Relaxed structures from a DFT study of AlCl3 adsorbed on Al/Co-terminated CoAl(110) precovered with 14.3 Al per nm²

They can include metastable forms and reference structures, such as a clean host or a free molecule. Learned potentials proposed many of the starting structures, and made any amorphous part.

A slab (Al46Cl3Co32), relaxed in rev-vdW-DF2 with the first 32 atoms held:
81
Lattice="9.8332 0 0 -3.2777 9.2708 0 0 0 25" pbc="T T F"
Al 0 0 6
Co 2.458 0 6
Al 4.917 0 6
Co 7.375 0 6
Co -0.819 2.318 6
Al 1.639 2.318 6
Co 4.097 2.318 6
Al 6.555 2.318 6
Al -1.639 4.635 6
Co 0.819 4.635 6
Al 3.278 4.635 6
Co 5.736 4.635 6
Co -2.458 6.953 6
Al 0 6.953 6
Co 2.458 6.953 6
Al 4.917 6.953 6
Co 0.819 1.159 8.007
Al 3.278 1.159 8.007
Co 5.736 1.159 8.007
Al 8.194 1.159 8.007
Al 0 3.477 8.007
Co 2.458 3.477 8.007
Al 4.917 3.477 8.007
Co 7.375 3.477 8.007
Co -0.819 5.794 8.007
Al 1.639 5.794 8.007
Co 4.097 5.794 8.007
Al 6.555 5.794 8.007
Al -1.639 8.112 8.007
Co 0.819 8.112 8.007
Al 3.278 8.112 8.007
Co 5.736 8.112 8.007
Al 0.008 0.002 10.022
Co 2.456 0.002 10.015
Co -0.818 2.32 9.996
Al 1.639 2.317 10.023
Co 4.097 2.318 10.007
Al 6.559 2.327 10.004
Co 0.816 4.638 10.008
Al 3.278 4.635 10.023
Co 5.734 4.637 10.015
Al 8.189 4.645 10.022
Al 4.918 6.945 10.022
Al -0.01 6.955 10.022
Co 2.457 6.951 9.996
Co 7.373 6.954 10.02
Al 1.632 9.265 10.004
Co 4.104 9.266 9.991
Co 5.752 1.147 11.976
Al 3.285 1.188 12.038
Al 8.203 1.164 11.996
Al -0.026 3.472 11.995
Al 4.892 3.46 12.038
Co 7.352 3.499 12.04
Al 1.634 5.82 11.995
Co 0.79 8.126 12.04
Al 3.276 8.102 11.996
Co 0.848 1.156 12.069
Co 2.426 3.499 12.065
Co -0.816 5.792 12.091
Co 4.11 5.768 12.069
Al 6.561 5.811 12.062
Al -1.652 8.101 12.062
Co 5.73 8.116 12.052
Al 6.608 2.193 13.96
Al 1.774 9.263 13.96
Al 9.68 0.039 14.056
Al 1.434 2.492 14.086
Al -1.518 4.573 14.092
Al 3.045 4.77 14.086
Al 0.099 6.86 14.092
Al 4.829 7.085 14.056
Al 2.448 0.043 14.625
Al 5.692 4.631 14.625
Al 3.987 2.396 15.016
Al 8.868 2.227 15.343
Al 2.495 7.12 15.342
Al 6.287 0.769 16.272
Cl 4.6 1.962 17.323
Cl 8.088 1.607 17.514
Cl 2.82 8.063 17.514

A slab (Al46Cl3Co32), relaxed in rev-vdW-DF2 with the first 32 atoms held:
81
Lattice="9.8332 0 0 -3.2777 9.2708 0 0 0 25" pbc="T T F"
Al 0 0 6
Co 2.458 0 6
Al 4.917 0 6
Co 7.375 0 6
Co -0.819 2.318 6
Al 1.639 2.318 6
Co 4.097 2.318 6
Al 6.555 2.318 6
Al -1.639 4.635 6
Co 0.819 4.635 6
Al 3.278 4.635 6
Co 5.736 4.635 6
Co -2.458 6.953 6
Al 0 6.953 6
Co 2.458 6.953 6
Al 4.917 6.953 6
Co 0.819 1.159 8.007
Al 3.278 1.159 8.007
Co 5.736 1.159 8.007
Al 8.194 1.159 8.007
Al 0 3.477 8.007
Co 2.458 3.477 8.007
Al 4.917 3.477 8.007
Co 7.375 3.477 8.007
Co -0.819 5.794 8.007
Al 1.639 5.794 8.007
Co 4.097 5.794 8.007
Al 6.555 5.794 8.007
Al -1.639 8.112 8.007
Co 0.819 8.112 8.007
Al 3.278 8.112 8.007
Co 5.736 8.112 8.007
Al 0.008 0.003 10.016
Co -0.816 2.32 9.994
Al 1.645 2.322 10.032
Co 4.096 2.319 10.014
Al 6.557 2.323 10.01
Co 0.818 4.636 10.01
Al 3.276 4.628 10.032
Co 5.739 4.639 10.008
Al 8.191 4.642 10.022
Co 2.457 6.949 9.994
Al 4.916 6.944 10.016
Al -0.007 6.954 10.022
Co 7.373 6.955 10.015
Co -0.822 9.267 10.008
Al 1.634 9.268 10.01
Co 4.1 9.269 9.99
Al 3.27 1.149 12.018
Co 0.842 1.157 12.049
Co 5.734 1.16 12.017
Al 8.203 1.159 11.991
Al -0.017 3.468 11.992
Al 4.923 3.487 12.018
Co 7.361 3.494 12.041
Al 1.641 5.813 11.992
Co 4.106 5.774 12.049
Co 0.799 8.119 12.041
Al 3.281 8.104 11.991
Co 5.732 8.115 12.025
Co 2.461 3.474 12.141
Co -0.811 5.788 12.083
Al 6.567 5.814 12.061
Al -1.654 8.094 12.061
Al 9.693 0.018 14.016
Al 6.7 2.163 14.011
Al 4.853 7.079 14.015
Al 1.832 9.187 14.011
Al 1.352 2.483 14.11
Al -1.507 4.558 14.09
Al 3.027 4.851 14.11
Al 0.117 6.855 14.09
Al 4.017 2.375 14.53
Al 2.463 0.032 14.645
Al 5.707 4.62 14.644
Al 8.895 2.185 15.406
Al 2.544 7.109 15.405
Al 5.411 8.342 16.433
Cl 8.637 1.225 17.501
Cl 3.362 7.675 17.5
Cl 6.854 7.319 17.636

A slab (Al46Cl3Co32), relaxed in rev-vdW-DF2 with the first 32 atoms held:
81
Lattice="9.8332 0 0 -3.2777 9.2708 0 0 0 25" pbc="T T F"
Al 0 0 6
Co 2.458 0 6
Al 4.917 0 6
Co 7.375 0 6
Co -0.819 2.318 6
Al 1.639 2.318 6
Co 4.097 2.318 6
Al 6.555 2.318 6
Al -1.639 4.635 6
Co 0.819 4.635 6
Al 3.278 4.635 6
Co 5.736 4.635 6
Co -2.458 6.953 6
Al 0 6.953 6
Co 2.458 6.953 6
Al 4.917 6.953 6
Co 0.819 1.159 8.007
Al 3.278 1.159 8.007
Co 5.736 1.159 8.007
Al 8.194 1.159 8.007
Al 0 3.477 8.007
Co 2.458 3.477 8.007
Al 4.917 3.477 8.007
Co 7.375 3.477 8.007
Co -0.819 5.794 8.007
Al 1.639 5.794 8.007
Co 4.097 5.794 8.007
Al 6.555 5.794 8.007
Al -1.639 8.112 8.007
Co 0.819 8.112 8.007
Al 3.278 8.112 8.007
Co 5.736 8.112 8.007
Al 4.921 0 10.011
Al 1.638 2.315 10.012
Co 4.096 2.313 10.015
Al 6.555 2.324 10.021
Co 9.01 2.32 9.997
Co 0.816 4.637 10.007
Al 3.276 4.632 10.025
Co 5.735 4.638 10.011
Al 8.188 4.639 10.021
Co 2.463 6.949 10.004
Al 4.919 6.948 10.026
Co -2.458 6.959 10.013
Al 0 6.954 10.01
Al -3.275 9.269 10.008
Co -0.82 9.268 10.001
Co 4.101 9.269 10.004
Al 3.264 1.133 12.031
Co 0.815 1.151 12.016
Al 8.205 1.167 11.999
Al -0.019 3.477 12.009
Al 4.913 3.472 12.022
Co -0.813 5.81 12.049
Al 1.632 5.799 12.031
Al 6.57 5.819 12.043
Al -1.631 8.123 12.048
Co 0.835 8.108 12.006
Al 3.296 8.101 12.019
Co 5.736 1.159 12.051
Co 2.439 3.449 12.054
Co 7.356 3.506 12.06
Co 4.102 5.769 12.059
Co 5.747 8.123 12.06
Al 9.782 0.046 14.041
Al 1.489 2.38 14.045
Al 3.077 4.659 14.039
Al -0.036 6.98 14.047
Al 4.932 7.047 14.049
Al 1.752 9.196 14.007
Al 6.765 2.124 14.051
Al -1.487 4.657 14.07
Al 5.743 4.587 14.582
Al 4.127 2.311 14.665
Al 2.48 6.942 15.039
Al 2.513 0.031 15.093
Al -0.824 2.423 15.329
Al 6.488 9.05 16.64
Cl -1.18 9.211 17.433
Cl 9.03 1.783 17.573
Cl 5.542 7.532 17.799

A slab (Al46Cl3Co32), relaxed in rev-vdW-DF2 with the first 32 atoms held:
81
Lattice="9.8332 0 0 -3.2777 9.2708 0 0 0 25" pbc="T T F"
Al 0 0 6
Co 2.458 0 6
Al 4.917 0 6
Co 7.375 0 6
Co -0.819 2.318 6
Al 1.639 2.318 6
Co 4.097 2.318 6
Al 6.555 2.318 6
Al -1.639 4.635 6
Co 0.819 4.635 6
Al 3.278 4.635 6
Co 5.736 4.635 6
Co -2.458 6.953 6
Al 0 6.953 6
Co 2.458 6.953 6
Al 4.917 6.953 6
Co 0.819 1.159 8.007
Al 3.278 1.159 8.007
Co 5.736 1.159 8.007
Al 8.194 1.159 8.007
Al 0 3.477 8.007
Co 2.458 3.477 8.007
Al 4.917 3.477 8.007
Co 7.375 3.477 8.007
Co -0.819 5.794 8.007
Al 1.639 5.794 8.007
Co 4.097 5.794 8.007
Al 6.555 5.794 8.007
Al -1.639 8.112 8.007
Co 0.819 8.112 8.007
Al 3.278 8.112 8.007
Co 5.736 8.112 8.007
Al 4.922 0.008 10.025
Co 7.375 0 10.021
Al 1.635 2.308 10.005
Co 4.095 2.319 10.011
Al 6.549 2.31 10.025
Co 9.008 2.309 9.992
Co 0.811 4.641 9.987
Al 3.286 4.642 10.005
Co 5.744 4.636 10.011
Al 8.187 4.636 10.022
Co -2.453 6.949 10.029
Al -0.003 6.959 10.022
Co 2.464 6.962 9.992
Al 4.926 6.951 10.025
Al -3.273 9.262 10.024
Co -0.818 9.263 10.01
Co 0.83 1.144 12.046
Al 3.269 1.158 12.005
Al 8.216 1.159 12.013
Al -0.005 3.469 11.953
Co 2.454 3.478 12.008
Al 4.913 3.484 12.005
Co 7.346 3.465 12.04
Al 1.644 5.801 11.952
Co 4.114 5.787 12.047
Co 0.821 8.143 12.039
Al 3.284 8.091 12.013
Co 5.735 1.16 12.142
Co -0.802 5.782 12.107
Al 6.57 5.804 12.068
Al -1.643 8.095 12.068
Co 5.736 8.111 12.084
Al 1.483 2.496 13.985
Al -1.519 4.495 14.011
Al 3.054 4.72 13.985
Al 0.171 6.886 14.01
Al 9.751 0.013 14.092
Al 6.797 2.165 14.124
Al 4.873 7.025 14.093
Al 1.864 9.093 14.123
Al 4.146 2.281 14.504
Al 5.661 4.575 14.648
Al 2.491 0.087 14.651
Al -0.736 2.209 15.408
Al 2.581 6.905 15.408
Al 1.028 4.481 15.847
Cl -0.951 5.869 16.124
Cl 0.085 2.958 17.477
Cl 2.141 5.873 17.477

A slab (Al46Cl3Co32), relaxed in rev-vdW-DF2 with the first 32 atoms held:
81
Lattice="9.8332 0 0 -3.2777 9.2708 0 0 0 25" pbc="T T F"
Al 0 0 6
Co 2.458 0 6
Al 4.917 0 6
Co 7.375 0 6
Co -0.819 2.318 6
Al 1.639 2.318 6
Co 4.097 2.318 6
Al 6.555 2.318 6
Al -1.639 4.635 6
Co 0.819 4.635 6
Al 3.278 4.635 6
Co 5.736 4.635 6
Co -2.458 6.953 6
Al 0 6.953 6
Co 2.458 6.953 6
Al 4.917 6.953 6
Co 0.819 1.159 8.007
Al 3.278 1.159 8.007
Co 5.736 1.159 8.007
Al 8.194 1.159 8.007
Al 0 3.477 8.007
Co 2.458 3.477 8.007
Al 4.917 3.477 8.007
Co 7.375 3.477 8.007
Co -0.819 5.794 8.007
Al 1.639 5.794 8.007
Co 4.097 5.794 8.007
Al 6.555 5.794 8.007
Al -1.639 8.112 8.007
Co 0.819 8.112 8.007
Al 3.278 8.112 8.007
Co 5.736 8.112 8.007
Al 0.001 0.005 10.026
Co 2.457 0.002 10.013
Al 1.627 2.313 10.013
Co 4.089 2.31 9.993
Al 6.559 2.321 10.023
Co 9.008 2.321 10.018
Co 0.812 4.639 9.997
Al 3.285 4.64 10.016
Co 5.737 4.636 10.016
Al 8.188 4.634 10.028
Co 2.47 6.947 10.001
Al 4.923 6.948 10.027
Co -2.455 6.963 10.006
Al -0.001 6.959 10.008
Al 1.636 9.266 10.005
Co 4.103 9.268 10.006
Co 5.744 1.116 12.006
Al 3.278 1.169 12.044
Al 8.194 1.164 12.041
Al 4.871 3.415 11.991
Al -0.024 3.493 12.038
Co 2.42 3.491 11.988
Co -0.804 5.816 12.036
Al 1.645 5.813 11.989
Al 6.593 5.847 12.009
Co 0.802 8.125 12.029
Al 3.275 8.086 11.998
Co 0.822 1.164 12.066
Co 7.324 3.499 12.113
Co 4.161 5.759 12.129
Al -1.642 8.12 12.053
Co 5.73 8.127 12.065
Al 1.615 2.454 14.02
Al 3.031 4.707 14.031
Al 0.093 6.877 14.044
Al 1.777 9.196 14.033
Al 6.554 2.11 14.055
Al -1.503 4.736 14.086
Al 4.788 7.127 14.111
Al 6.488 9.235 14.081
Al 5.711 4.614 14.261
Al 2.47 0.021 14.757
Al 8.993 2.352 14.95
Al 4.106 2.41 15.179
Al 2.398 6.946 15.339
Al 4.528 5.417 16.562
Cl 4.119 3.214 17.383
Cl 2.698 6.467 17.587
Cl 6.135 6.036 17.825
